First-principles data

| Crystal | Symmetry | Case | Theory | Lowest optical phonon at the zone centre (negative if imaginary) [cm⁻¹] |
|---|---|---|---|---|
| VTa2Si2Ge | Cmmm | - | PBEsol | -99.23 |
| AlCdPSe | R3m | at the lattice parameters of CdAlAsSe | PBEsol | 66.57 |